First-principles data

ordered Na0.25Li0.75PoSeS in C222, orthorhombic
functional: PBEsol
mean distance from Li to its 6 nearest neighbours: 2.843 Å